According to GGA-PBE, Hf3Zr4Sn (Pmm2) has a D(E) averaged from about 0.4 eV below to about 0.4 eV above EF of 1.042 states/eV per atom.